Calculated properties

The (001) facet of cubic calcium iridium phosphide (CaIrP) [P2_13] (6.1 Å thick layer) was studied in PET-MAD-S 1.6 (machine-learned potential), where its surface energy γ equals 1.41 J/m².
tetragonal GeSc2Te4 [I-4m2] was studied in r2SCAN meta-GGA, where its formation energy per atom equals -0.94 eV/atom.
monoclinic strontium vanadium oxide (SrVO3) [P2_1/m] was studied in HSEsol, where its calculated energy of the lowest unoccupied state relative to the highest occupied state equals 2.390 eV and its largest local magnetic moment (spin contribution) equals 0.795 Bohr magnetons.
Within HSE06 hybrid DFT, the (100) facet of orthorhombic CdHg4S2Se3 [Imm2] (8.5 Å thick layer) is found to have an ionization energy of 5.99 eV.